Simulation summary

When Bi at the coincidence interface of Cu(111) with bcc Ta(110) (one solute atom per 0.78 nm², matched at 14:10 surface cells, rotated by 10.2°, Ta strained by 3.1% and -2.7%) is calculated with r²SCAN (remark: this method missed its lab check; an idealized interface, with no sites tried inside the Ta; the conductor would break within itself first), the effect of solute on work of separation, per solute atom, Rice-Wang (positive = cohesion-enhancing, negative = embrittling), Cu-side fracture surface carrying the solute is -2.12 eV and the change in work of separation per area for cleavage that leaves the solute on copper is -0.44 J m⁻².
When an isolated pair of neutral Na and Hf atoms (lowest electronic state found, relative to the separate atoms) is calculated with scalar-relativistic Hartree-Fock (remark: not checked against measurements; lacks spin-orbit coupling, which matters here), the V(r = 0.9 Å) is 141.7 eV, the V(r = 1 Å) is 94.53 eV, the V(r = 1.1 Å) is 64.19 eV, the V(r = 1.2 Å) is 44.04 eV, the V(r = 1.3 Å) is 30.49 eV and the V(r = 1.4 Å) is 21.23 eV.
We ran scalar-relativistic MP2 on an isolated Ar⁰–Fe⁰ atom pair (lowest electronic state found, spin-unrestricted) (remark: unlike r2SCAN's) and found that its number of unpaired electrons (nα − nβ) at r = 1.6 Å is 4 and its number of unpaired electrons (nα − nβ) at r = 1.8 Å is 2.
When ring cleavage of surface-bound cyclo[CH(O)CHCHCHCH] to give the open-chain species CHCHCHCHCHO* on Co(0001) is calculated with harmonic transition-state theory on RPBE//rev-vdW-DF2, the log10 of the forward rate constant in s⁻¹ at 200 °C is 7.7, the log10 of the forward rate constant in s⁻¹ at 300 °C is 8.6, the log10 of the forward rate constant in s⁻¹ at 400 °C is 9.3 and the log10(k_−1/s⁻¹), reverse step, T = 300 °C is 6.3.
When boron at an interstitial site in zinc-blende InP (charge +1) is calculated with PBEsol (partly with r2SCAN force constants) + T-matrix (remark: not checked against measurements; the defect's scattering is probably a little low; a weak resonance can come from the cell's size), the ν_res for phonon scattering is 1.3 THz.
We ran ωB97M-V//ωB97X-D3(BJ) on gaseous Fe(C2Me2)(CO)2 (name: (2-butyne)dicarbonyliron) (remark: not checked against measurements; spin-contaminated) and found that its adiabatic electron affinity is 1.30 eV.
We ran r²SCAN on a Zn atom (neighbours O at 1.91, 1.97, 2.06, 2.10 and 2.47 Å; nearest metal Zn at 2.91 Å; 3.53 Å from the defect) at interstitial H (charge 0; as H on metal; nearest metals Zn at 1.9 Å, Zn at 1.9 Å, Zn at 2.8 Å, Ga at 2.9 Å and Ga at 3.4 Å) in gallium zinc oxide (amorphous, 1 Ga per 2 Zn) (remark: a learned potential made the glass; the structure isn't a minimum in HSE06; this form is never the stable one in HSE06) and found that its integrated s spin density within the atom's PAW sphere is -0.001 electrons, its p spin population ρp inside the atom's PAW sphere is 0.000 electrons and its d component of the site-projected spin magnetisation (PAW sphere) is 0.004 electrons.
When the reaction Al(PMe3)* + PMe3(g) → Al(PMe3)2* at a top Al atom (originally bonded to 4 F and 2 O) on amorphous AlOF (a-AlOF) (in a rebuilt form of the surface, 1.39 nm² cell) is calculated with HSE06-D3(BJ)//r2SCAN+rVV10 (remark: not checked against measurements; a state may be metastable; one site of one small amorphous model), the reaction energy of the ligand's uptake is 0.19 eV.
When a Ga atom (bonded to 4 O at 1.77 to 1.90 Å) in amorphous InGaZnO4 of low density (5.24 g/cm³) (defect-free, quenched sample 2) is calculated with LAK on r2SCAN geometries (remark: such values missed their lab check; a learned potential made the glass), the C_Q(⁷¹Ga) is -24.2 MHz.
We ran RPBE//rev-vdW-DF2 on CH3C(N)NCO adsorbed on the Cu(111) surface (remark: the same calculation in rev-vdW-DF2 missed its lab check) and found that its energy of formation from CH4(g), NH3(g), H2O(g) and H2(g) is 6.64 eV.
When the gas-phase reaction Ir(thd)(cod) → Ir(cod) + thd (cod: 1,5-cyclooctadiene, thd: 2,2,6,6-tetramethyl-3,5-heptanedionato) is calculated with a collision-limit estimate on r2SCAN-D4//PBE0-D3(BJ) (remark: not checked against measurements), the log10 of the upper limit to the high-pressure-limit rate constant (s⁻¹) at 200 °C is -32.6, the log10 of the upper limit to the high-pressure-limit rate constant (s⁻¹) at 300 °C is -23.0 and the log10 of the upper limit to the high-pressure-limit rate constant (s⁻¹) at 400 °C is -16.2.
We ran r2SCAN+rVV10 on the reaction MoO2Cl2 → MoO2Cl* + Cl* at a full inhibitor layer of (dimethylamino)trimethylsilane (bound by SiMe3(NMe2) → SiC5H14N* + ½ H2; 1.9 per nm²), less one molecule per cell, on clean Ru(0001) surface (1.57 nm² cell) (remark: not checked against measurements) and found that its adsorbed-product state energy with respect to the isolated reactants is -3.80 eV.